We ran DFT-r2SCAN on an In atom (bonded to 5 O; 3.92 Å from the defect) at an O vacancy holding one H (charge -1; as H on metal; the missing O was bonded to 2 In and 1 Ga; nearest metals Ga at 1.9 Å, In at 2.0 Å, In at 3.1 Å, Zn at 3.1 Å and In at 3.8 Å) in low-density amorphous InGaZnO$_4$ (4.75 g/cm³) (remark: not checked against measurements; a learned potential made the glass; it may ionize in a larger cell; metals trap two of the electrons, and in HSE06 such forms are almost never as stable as charge +1; without the cell's charged background, about 0.2 eV higher per unit of positive charge; with the core hole its sign may differ) and found that its initial-state In 1s core-level binding energy shift relative to the In average in the defect-free film is -0.01 eV and its initial-state In 1s core-level binding energy shift relative to the same atom in the defect-free structure is -0.27 eV.